Calculated properties

Calculations on the ligand transfer F* + SiCl(CH3)3 → Cl* + SiF(CH3)3, which hands Cl to a top Sc atom (originally bonded to 5 F) on ScF3(100) at its fivefold site (1.62 nm² cell) with r²SCAN+rVV10 yield a Cl-Sc distance at the transition state (a bond that the reaction forms) of 2.51 Å, a Si-F distance at the transition state (a bond that the reaction forms) of 2.03 Å, a Si-Cl distance at the transition state (a bond that the reaction breaks) of 2.49 Å and a lower bound on the transition state's imaginary frequency of 140 cm-1.